Calculated properties

[r²SCAN+rVV10] WF6 on GaAs(100)-(2×2) whose outermost layer consists of As-S pairs, coverage 0.78 per nm², intact (remark: the gap nearly closes, so it's sensitive to the cell and method): minimum non-bonding separation of adsorbate F from surface As = 3.06 Å, largest-magnitude change in W-F bond length on adsorption (signed) = 0.016 Å